DFT results

| Compound | Space group | Theory | Volume [Å³/atom] |
|---|---|---|---|
| NaGeSb | R3m | PET-OMat-S (machine-learned potential) | 28.6 |